First-principles data

[HSE06-D3(BJ) on r2SCAN+rVV10 geometries] antiparallel bilayer PtSe2 halfway between the AbC AcB and AbC BaC stackings, biaxial strain of -2%, stacking sequence read from the bottom up, capital letters denote anions (remark: not checked against measurements; sensitive to the layer spacing, which this method didn't relax): energy relative to AbC AcB stacking = 41.22 meV per unit cell
[r2SCAN+rVV10] amorphous Al2O3 with 7.2 OH per 100 Å² of surface, reaction [C6H6N]* + WF6 → F* + [C6H6N]WF5 at a full inhibitor layer of aniline (bound by aniline + OH* → C6H6N* + H2O; 4.5 per nm²), less one molecule per cell,, lateral cell area: 1.11 nm² (remark: not checked against measurements; from a constrained structure, not a true saddle; one patch of a glass that a learned potential made; the slab has a lower form): transition-state energy (relative to the separated reactants) = 0.63 eV, activation barrier (from the adsorbed state) = 1.53 eV
[r2SCAN] non-crystalline In–Ga–Zn oxide with [In]:[Ga]:[Zn] = 2:2:1, O atom (bonded to 1 In, 1 Ga and 1 Zn at 1.84 to 2.20 Å), quenched sample no. 7, free of defects (remark: such values missed their lab check; a learned potential made the glass): quadrupole coupling C_Q of ¹⁷O = -3.26 MHz, field-gradient asymmetry η = 0.78
[PBEsol] B2 nickel monoaluminide (space group Pm-3m), Cr substituting for Ni (Cr_Ni) (remark: not checked against measurements): relaxation volume = 3.8 Å³, local moment on the solute = 2.0 μB, change in the total moment from the defect = 2.7 μB, slope of the formation energy with tensile biaxial strain in the (001) plane = -29 meV/%, slope of the formation energy with tensile strain under uniaxial stress along [100] = -9 meV/%